Simulation summary

| compound | space group | case | theory | remark | result | measured |
|---|---|---|---|---|---|---|
| HfThSi2O8 | I-4m2 | (100) surface, 10.3 Å film | r2SCAN+rVV10 | - | CBM depth below vacuum 2.59 eV | - |
| CuPt-ordered In₀.₅Ga₀.₅Sb(112̄0) | - | thickness t = 8.9 Å | MACE-MPA-0+D3(BJ) (machine-learned potential) | - | surface formation energy 0.58 J m⁻² | - |
| ordered Mg₀.₅Zn₀.₅O | R3m | La_Mg (site 1 of 2), on 1 of 8 sublattice sites | GGA-PBE | doubtful: it includes the strain energy of another functional's geometry | substitutional energy 0.36 eV | - |
| β-tin Si | I41/amd | (001) surface, 22.4 Å film | r²SCAN | doubtful: it includes the strain energy of another functional's geometry | surface formation energy 0.98 J m⁻² | Si (Fd-3m): surface energy = 1.23 J/m² ({111} implied) |
| YSc₂N₃ | Immm | C_N (site 2 of 2), 6.67% C doping | GGA-PBEsol | doubtful: the moment doesn't fit the electron count, so bands are partly filled on this k-mesh | total spin moment m_s of the cell 0.622 μB; highest spin moment of any atom 0.252 μB | - |
| MgCoTi₂O₆ | R3 | - | GGA-PBE | - | density 4.379 g/cm^3; average nearest-neighbor distance ⟨d_NN⟩ 1.913 Å; unit-cell edge length a 5.083 Å; lattice constant c 13.98 Å; mean interatomic distance between cobalt and its 6 nearest neighbouring atoms 2.107 Å; mean interatomic distance between magnesium and its 6 nearest neighbouring atoms 2.115 Å | - |
| ordered Si₀.₅Ge₀.₅ | P1 | Al_Si (site 3 of 6), on 1 of 12 sublattice sites | GGA-PBEsol | doubtful: it includes the strain energy of another functional's geometry | substitutional energy 0.68 eV | - |
| KFe₂As₂(101) | I4/mmm | thickness t = 7.1 Å | GGA-PBEsol | - | electron work function 3.98 eV | - |
| Na₂BiSbO₄ | C2 | - | r²SCAN | - | hole effective mass (harmonic mean over directions) 1.046 m_0 | - |
| ScCl₃ | R3̄ | isolated sheet, 2 ML | vdW-DF-C09 | - | electron band mass 2.35 m_0 | - |
| NiAl₃(112̄0) | R3̄m | thickness t = 8.5 Å | GGA-PBEsol | - | D(E) averaged from about 0.2 eV below to about 0.2 eV above E_F 0.440 states/eV per atom | - |
| 1T-TiSe2 | P-3m1 | sheet, 5 layers | optB88-vdW | - | D(E) averaged from about 0.2 eV below to about 0.2 eV above E_F 0.299 states/eV per atom | - |